Calculated properties

When Cu2Au3Al in No. 65 is calculated with r2SCAN, the mean Bader charge (Cu) is 0.34 e, the mean Bader charge (Au) is -0.89 e and the mean Bader charge (Al) is 1.99 e.
We ran r²SCAN+rVV10 on C12H13N3 in P-1 and found that its mean Bader charge (C) is 0.27 e, its mean Bader charge (H) is 0.06 e and its mean Bader charge (N) is -1.32 e.
We ran r²SCAN+rVV10 on C12H18ClNO2 in P21 and found that its mean Bader charge (C) is 0.18 e, its mean Bader charge (H) is 0.12 e, its mean Bader charge (O) is -1.19 e, its mean Bader charge (N) is -1.16 e and its mean Bader charge (Cl) is -0.75 e.
We ran r²SCAN+U on SrCdCo2F8 in No. 65 and found that its mean Bader charge (Sr) is 1.72 e, its mean Bader charge (Cd) is 1.51 e, its mean Bader charge (Co) is 1.56 e and its mean Bader charge (F) is -0.79 e.
We ran r2SCAN on Mn3CoB4 in No. 6 and found that its mean Bader charge (Mn) is 0.72 e, its mean Bader charge (Co) is 0.22 e and its mean Bader charge (B) is -0.59 e.
We ran r²SCAN+rVV10 on Mg5ZnCl12 in No. 12 and found that its mean Bader charge (Mg) is 1.74 e, its mean Bader charge (Zn) is 1.23 e and its mean Bader charge (Cl) is -0.83 e.
When Cs2Sc2TiSe6 in C2/m is calculated with r²SCAN+rVV10, the mean Bader charge (Cs) is 0.80 e, the mean Bader charge (Sc) is 1.80 e, the mean Bader charge (Ti) is 1.79 e and the mean Bader charge (Se) is -1.16 e.
When YRuO3 in No. 62 is calculated with r2SCAN, the mean Bader charge (Y) is 2.23 e, the mean Bader charge (Ru) is 1.45 e and the mean Bader charge (O) is -1.23 e.
We ran r2SCAN on HfInH in P-6m2 and found that its mean Bader charge (Hf) is 1.45 e, its mean Bader charge (In) is -0.71 e and its mean Bader charge (H) is -0.74 e.
When BaBiS2F in No. 129 is calculated with r²SCAN+rVV10, the mean Bader charge (Ba) is 1.60 e, the mean Bader charge (Bi) is 1.33 e, the mean Bader charge (S) is -1.05 e and the mean Bader charge (F) is -0.84 e.
When Sc4RuSb in No. 11 is calculated with r2SCAN, the mean Bader charge (Sc) is 1.22 e, the mean Bader charge (Ru) is -2.83 e and the mean Bader charge (Sb) is -2.06 e.
We ran r2SCAN on SrCo4In6 in No. 42 and found that its mean Bader charge (Sr) is 1.31 e, its mean Bader charge (Co) is -0.34 e and its mean Bader charge (In) is 0.01 e.
We ran r2SCAN on LaYMgAg in No. 216 and found that its mean Bader charge (La) is 0.99 e, its mean Bader charge (Y) is 1.27 e, its mean Bader charge (Mg) is -0.49 e and its mean Bader charge (Ag) is -1.77 e.
We ran r2SCAN on La3Mg2Ga in No. 164 and found that its mean Bader charge (La) is 0.83 e, its mean Bader charge (Mg) is -0.41 e and its mean Bader charge (Ga) is -1.67 e.
We ran r2SCAN on CaBeTeO5 in No. 15 and found that its mean Bader charge (Ca) is 1.63 e, its mean Bader charge (Be) is 1.77 e, its mean Bader charge (Te) is 3.52 e and its mean Bader charge (O) is -1.38 e.
We ran r2SCAN on Ti6BiSb in No. 38 and found that its mean Bader charge (Ti) is 0.55 e, its mean Bader charge (Bi) is -1.57 e and its mean Bader charge (Sb) is -1.72 e.